Simulation summary

- Sr2GeO4 (P21/c): DFT-HSE06 density 4.928 g/cm³, mean distance to the nearest neighbour 1.953 Å, lattice constant a 5.866 Å, lattice constant b 7.231 Å, lattice constant c 11.11 Å, β of the conventional cell 116.9 °
- Pd5Zn4Al(110) surface (P4/mmm), thickness t = 8.8 Å: optB88-vdW (remark: doubtful) density of states within about 0.2 eV of the Fermi level 0.297 states/eV per atom